Computed values

| formula | space group | system | functional | remark | principal ¹¹B hyperfine value (smallest in size) [MHz] | principal ¹¹B hyperfine value (middle in size) [MHz] | principal ¹¹B hyperfine value (largest in size) [MHz] | core-polarization part of the isotropic ¹¹B hyperfine coupling [MHz] |
|---|---|---|---|---|---|---|---|---|
| BN | F-43m | O on N's site next to Si on B's site, charge +1, spin 1/2, about Cs symmetry, nucleus: B with 3 N at 1.51 to 1.56 Å, with the most spin | HSE | this charge is never the stable one; in a test radical the isotropic part was over 25% off the all-electron value | 60.9 | 64.2 | 147 | -40.0 |